Formula & Space group & Functional & Result \\
\hline
AuMg2Ca & Cmcm, orthorhombic & r2SCAN meta-GGA & plasma energy ħω_p 4.63 eV; root-mean-square Fermi velocity 6.54 ×10⁵ m/s; ρλ 16.4 ×10⁻¹⁶ Ω m²; plasma frequency along the direction where it is lowest 3.74 eV; plasma frequency along the direction where it is highest 5.15 eV; resistivity–mean free path product along the best axis 13.3 ×10⁻¹⁶ Ω m² \\
InAu4La2Si3 & P-4m2, tetragonal & r2SCAN meta-GGA & plasma energy ħω_p 4.39 eV; root-mean-square Fermi velocity 6.62 ×10⁵ m/s; ρλ 18.1 ×10⁻¹⁶ Ω m²; plasma frequency along the direction where it is lowest 3.39 eV; plasma frequency along the direction where it is highest 4.82 eV; resistivity–mean free path product along the best axis 15.1 ×10⁻¹⁶ Ω m² \\
AgRhMg2 & Fm-3m, cubic & r2SCAN meta-GGA & plasma energy ħω_p 6.65 eV; root-mean-square Fermi velocity 8.59 ×10⁵ m/s; ρλ 9.98 ×10⁻¹⁶ Ω m² \\
ScMg3 & Fm-3m & r2SCAN meta-GGA & plasma energy ħω_p 4.68 eV; root-mean-square Fermi velocity 6.06 ×10⁵ m/s; ρλ 13.8 ×10⁻¹⁶ Ω m² \\
In5Ca & Cmmm, orthorhombic & r2SCAN meta-GGA & plasma energy ħω_p 6.18 eV; root-mean-square Fermi velocity 9.85 ×10⁵ m/s; ρλ 13.6 ×10⁻¹⁶ Ω m²; plasma frequency along the direction where it is lowest 5.04 eV; plasma frequency along the direction where it is highest 6.77 eV; resistivity–mean free path product along the best axis 12.0 ×10⁻¹⁶ Ω m² \\
Sn2InSr2 & P4/mnc, tetragonal & r2SCAN meta-GGA & plasma energy ħω_p 2.58 eV; root-mean-square Fermi velocity 5.76 ×10⁵ m/s; ρλ 46.3 ×10⁻¹⁶ Ω m²; plasma frequency along the direction where it is lowest 1.10 eV; plasma frequency along the direction where it is highest 3.06 eV; resistivity–mean free path product along the best axis 33.7 ×10⁻¹⁶ Ω m² \\
CuAg2GeS4 & Pmn21, orthorhombic & r2SCAN meta-GGA & plasma energy ħω_p 1.88 eV; root-mean-square Fermi velocity 2.08 ×10⁵ m/s; ρλ 30.2 ×10⁻¹⁶ Ω m²; plasma frequency along the direction where it is lowest 1.67 eV; plasma frequency along the direction where it is highest 2.12 eV; resistivity–mean free path product along the best axis 23.7 ×10⁻¹⁶ Ω m² \\
CuTh2C2 & I4/mmm, tetragonal & r2SCAN meta-GGA & plasma energy ħω_p 3.68 eV; root-mean-square Fermi velocity 4.34 ×10⁵ m/s; ρλ 18.1 ×10⁻¹⁶ Ω m²; plasma frequency along the direction where it is lowest 3.42 eV; plasma frequency along the direction where it is highest 3.80 eV; resistivity–mean free path product along the best axis 17.7 ×10⁻¹⁶ Ω m² \\
La3Ni2Si2 & Immm & r2SCAN meta-GGA & plasma energy ħω_p 2.39 eV; root-mean-square Fermi velocity 2.54 ×10⁵ m/s; ρλ 23.5 ×10⁻¹⁶ Ω m²; plasma frequency along the direction where it is lowest 1.64 eV; plasma frequency along the direction where it is highest 3.17 eV; resistivity–mean free path product along the best axis 13.8 ×10⁻¹⁶ Ω m² \\
Ti6Co7Al16 & Fm-3m & r2SCAN meta-GGA & plasma energy ħω_p 1.69 eV; root-mean-square Fermi velocity 1.57 ×10⁵ m/s; ρλ 30.0 ×10⁻¹⁶ Ω m²; current spin polarization -10 % \\
RhTaTi & Cmcm, orthorhombic & r2SCAN meta-GGA & plasma energy ħω_p 4.32 eV; root-mean-square Fermi velocity 3.63 ×10⁵ m/s; ρλ 10.7 ×10⁻¹⁶ Ω m²; plasma frequency along the direction where it is lowest 3.84 eV; plasma frequency along the direction where it is highest 4.96 eV; resistivity–mean free path product along the best axis 7.98 ×10⁻¹⁶ Ω m² \\
ScHfGa2 & Amm2 & r2SCAN meta-GGA & plasma energy ħω_p 3.82 eV; root-mean-square Fermi velocity 4.18 ×10⁵ m/s; ρλ 14.6 ×10⁻¹⁶ Ω m²; plasma frequency along the direction where it is lowest 2.59 eV; plasma frequency along the direction where it is highest 4.96 eV; resistivity–mean free path product along the best axis 8.54 ×10⁻¹⁶ Ω m² \\
Hf3TiC2Sb2 & P3m1 & r2SCAN meta-GGA & plasma energy ħω_p 4.81 eV; root-mean-square Fermi velocity 5.52 ×10⁵ m/s; ρλ 12.2 ×10⁻¹⁶ Ω m²; plasma frequency along the direction where it is lowest 3.61 eV; plasma frequency along the direction where it is highest 5.32 eV; resistivity–mean free path product along the best axis 10.0 ×10⁻¹⁶ Ω m² \\
Ni3Ca3Si2 & Pnma, orthorhombic & r2SCAN meta-GGA & plasma energy ħω_p 2.27 eV; root-mean-square Fermi velocity 2.73 ×10⁵ m/s; ρλ 28.2 ×10⁻¹⁶ Ω m²; plasma frequency along the direction where it is lowest 1.14 eV; plasma frequency along the direction where it is highest 3.18 eV; resistivity–mean free path product along the best axis 14.8 ×10⁻¹⁶ Ω m² \\
Sc3CSeF & P21/m, monoclinic & r2SCAN meta-GGA & plasma energy ħω_p 2.52 eV; root-mean-square Fermi velocity 2.85 ×10⁵ m/s; ρλ 23.5 ×10⁻¹⁶ Ω m²; plasma frequency along the direction where it is lowest 1.38 eV; plasma frequency along the direction where it is highest 3.51 eV; resistivity–mean free path product along the best axis 12.6 ×10⁻¹⁶ Ω m² \\
monoclinic Cr3Se4 & - & r2SCAN meta-GGA & plasma energy ħω_p 1.65 eV; root-mean-square Fermi velocity 2.73 ×10⁵ m/s; ρλ 55.3 ×10⁻¹⁶ Ω m²; plasma frequency along the direction where it is lowest 1.33 eV; plasma frequency along the direction where it is highest 1.93 eV; resistivity–mean free path product along the best axis 44.3 ×10⁻¹⁶ Ω m² \\